Computed values

PBEsol on r2SCAN geometries gives Li substituting for Ti in amorphous TiB₂ (averaged over sites) (remark: not checked against measurements; a learned potential made the glass; other atoms move most in some hops; some hops end in hardly any well; sites were chosen for an easy hop of the host's atom) a vacancy-mediated migration barrier into an adjacent Ti vacancy of 0.55 eV and a Q − Q_self for the vacancy hop, with Ti as the self-diffusing atom (barrier difference less binding) of -1.19 eV.